DFT results

triclinic C8H15N5O8 [P-1] / r2SCAN+rVV10 / 2p-projected electron count per N site in the occupied bands 4.0 / nitrogen 2p band centre (filled states only, valence band top at zero) -5.69 eV
monoclinic Cl2PtTe [P21/m] / r2SCAN+rVV10 shifted to the HSE06 gap / RI at 589 nm (along c) 2.84 / refractive index along the b axis at 589 nm 3.52 / refractive index at 589 nm normal to the bc plane 3.63
tetragonal CuRh [P4/nmm] / r2SCAN meta-GGA / CIELAB lightness L* 87 / CIELAB a* 0.00 / CIELAB b* 2 / colour coordinate C* (CIELAB) 2
K2FeS2F [P-3m1] / r2SCAN meta-GGA / shortest Fe–S distance 2.50 angstrom / shortest K–F distance 2.65 angstrom / shortest K–S distance 3.12 angstrom
YCrIn5 [P4/mmm] / r2SCAN meta-GGA / 400–700 nm absorption cross section per volume of a sphere in water in the small-particle limit 13 μm²/μm³ / 700–1350 nm absorption cross section per volume of a sphere in water in the small-particle limit 4.7 μm²/μm³
monoclinic RbSe4Ta2 [C2/m] / r2SCAN+rVV10 / electronic density of states N(E_F) with SO coupling 0.26 per eV per atom
monoclinic CuInS3Zr [P21/m] / r2SCAN meta-GGA / bulk-to-shear modulus ratio 2.45 / compressional wave velocity 3.67 km s⁻¹ / speed of sound (transverse waves) 1.89 km s⁻¹ / Debye velocity 2.11 km s⁻¹ / Debye temperature T_D 224 K / κ_ph,min 0.53 W/m·K
V2Ga3Al4 [C2/m] / r2SCAN meta-GGA / electric field gradient V_zz at V -4.01 ×10²¹ V/m² / EFG asymmetry parameter η at the V site 0.15 / abs(C_Q) for V 5.04 MHz / highest NQR transition frequency for V 1.08 MHz
trigonal CaCs3F9Zn2 [P-3m1] / r2SCAN meta-GGA / electron effective mass for density of states calculations 0.52 m₀ / electron effective density of states (Nc) at room temperature 9.5e+18 cm⁻³ / CB1–CB2 separation 2.49 eV / hole effective mass m_h* 4.3 m₀ / valence band DOS mass 15 m₀ / 300 K effective density of valence-band states N_V 1.4e+21 cm⁻³
trigonal Ca2SrTe3 [P-3m1] / r2SCAN + SOC / valence-band spin splitting 0.00 meV / spin-splitting parameter α of the valence band 0.00 eV Å / conduction-band spin splitting 0.00 meV / spin-splitting coefficient α for conduction electrons 0.00 eV Å
Cs2Na2NpSe4 [C2/m] / r2SCAN+rVV10 shifted to the HSE06 gap / long-wavelength index of refraction 2.13 / electronic part of the relative permittivity (ε_el) 4.54 / real part of the complex refractive index at 589 nm 2.29 / Δn (long-wavelength limit) 0.137 / double refraction for 589 nm light 0.231 / photon energy at which the direct absorption coefficient reaches 1 μm⁻¹ 2.40 eV
orthorhombic GaY3Zn3 [Imm2] / r2SCAN meta-GGA / orbital-resolved DOS at E_F for Y 4d (eV⁻¹ per Y atom) 1.21 / orbital-resolved DOS at E_F for Zn 3d (eV⁻¹ per Zn atom) 0.015 / orbital-resolved DOS at E_F for Ga 4s (eV⁻¹ per Ga atom) 0.013 / orbital-resolved DOS at E_F for Ga 4p (eV⁻¹ per Ga atom) 0.42
tetragonal BrCl5Cs2Pt [I4mm] / r2SCAN + SOC / valence-band spin splitting 2 meV / spin-splitting parameter α of the valence band 0.06 eV Å / conduction-band spin splitting 0.00 meV
tetragonal Au2Ga2Sr [P4/nmm] / r2SCAN meta-GGA / incompressibility 78 GPa
tetragonal Ga3La2Pt4Zr [P-4m2] / r2SCAN meta-GGA / orbital-resolved DOS at E_F for La 5d (eV⁻¹ per La atom) 0.87 / orbital-resolved DOS at E_F for La 4f (eV⁻¹ per La atom) 0.10 / orbital-resolved DOS at E_F for Zr 4d (eV⁻¹ per Zr atom) 1.25 / orbital-resolved DOS at E_F for Pt 5d (eV⁻¹ per Pt atom) 0.43 / orbital-resolved DOS at E_F for Ga 4s (eV⁻¹ per Ga atom) 0.042 / orbital-resolved DOS at E_F for Ga 4p (eV⁻¹ per Ga atom) 0.45
monoclinic Ce2Cs2S6U [C2/m] / r2SCAN+rVV10 / computed E_gap 0.27 eV
monoclinic F5KNaTl [C2/c] / r2SCAN meta-GGA / electron effective mass for density of states calculations 0.84 m₀ / electron effective density of states (Nc) at room temperature 1.9e+19 cm⁻³ / CB1–CB2 separation 1.49 eV / hole effective mass m_h* 7.8 m₀ / valence band DOS mass 13 m₀ / 300 K effective density of valence-band states N_V 1.2e+21 cm⁻³
tetragonal CoMg30O32Sr [P4/mmm] / r2SCAN+U / m_e*[001] 8.9 m₀
triclinic MnPO3F·2H2O [P-1] / r2SCAN+U+rVV10 / C45 0.5 GPa / C46 -1.8 GPa / C56 0.8 GPa
tetragonal Pt2ScY [P4/mmm] / r2SCAN meta-GGA / computed band gap in the presence of spin-orbit coupling 0.00 eV
hexagonal H3Nb4S6Se2 [P-6m2] / r2SCAN+rVV10 / computed E_gap 0.00 eV
trigonal Cl6InLiPb [P-31c] / r2SCAN+rVV10 / E_form -1.59 eV per atom
monoclinic CFe6N2 [C2/m] / r2SCAN meta-GGA (remark: metallic, and in good metals electrons carry most of the heat) / bulk-to-shear modulus ratio 1.79 / compressional wave velocity 6.39 km s⁻¹ / speed of sound (transverse waves) 3.62 km s⁻¹ / Debye velocity 4.02 km s⁻¹ / Debye temperature T_D 556 K / κ_ph,min 1.6 W/m·K
monoclinic Cl5FeKLi [C2/c] / r2SCAN+U+rVV10 / hole mass along an axis tilted 6° from [101] 5.0 m₀ / hole mass along an axis tilted 4° from [10−1] 28 m₀ / m_h* (∥ b) 42 m₀
rhombohedral LaMnNi2 [R-3m] / r2SCAN meta-GGA / orbital-resolved DOS at E_F for La 5d (eV⁻¹ per La atom) 0.62 / orbital-resolved DOS at E_F for La 4f (eV⁻¹ per La atom) 0.053 / orbital-resolved DOS at E_F for Mn 3d (eV⁻¹ per Mn atom) 0.37 / orbital-resolved DOS at E_F for Ni 3d (eV⁻¹ per Ni atom) 0.34
monoclinic Ca2P2S6 [P21/c] / r2SCAN meta-GGA / C11 58.4 GPa / C12 24.5 GPa / C13 24.6 GPa / C22 60.9 GPa / C23 30.1 GPa / C33 55.0 GPa
monoclinic CCe2I5Y2 [C2/m] / r2SCAN+rVV10 / electronic density of states N(E_F) with SO coupling 0.40 per eV per atom
orthorhombic Ca2Sb2Zn [Ibam], 121Sb Mössbauer effect / r2SCAN+rVV10 / δ(Sb) relative to InSb 1.30 mm/s / Sb Mössbauer quadrupole coupling constant e²qQ 6.32 mm/s / electric field gradient V_zz at Sb -14.4 ×10²¹ V/m² / EFG asymmetry parameter η at the Sb site 0.38
rhombohedral Cs2KNp3O12 [R-3m] / r2SCAN meta-GGA / energy offset between the first and second valence bands 0.23 eV
hexagonal Bi3PZr5 [P63/mcm] / r2SCAN meta-GGA / orbital-resolved DOS at E_F for Zr 4d (eV⁻¹ per Zr atom) 1.06 / orbital-resolved DOS at E_F for Bi 6s (eV⁻¹ per Bi atom) 0.039 / orbital-resolved DOS at E_F for Bi 6p (eV⁻¹ per Bi atom) 0.15 / orbital-resolved DOS at E_F for P 3p (eV⁻¹ per P atom) 0.20
tetragonal Ni3Zn5 [I4/mmm] / r2SCAN meta-GGA / interband ε_2 at 3 eV 13 / interband ε_2 at 5 eV 9.3
tetragonal AsCu2La2O2Te [P4mm] / r2SCAN meta-GGA / interband ε_2 at 0.5 eV 19 / interband ε_2 at 0.75 eV 10 / interband ε_2 at 1 eV 3.9 / interband ε_2 at 1.25 eV 1.2 / interband ε_2 at 1.5 eV 0.83 / interband ε_2 at 2 eV 0.77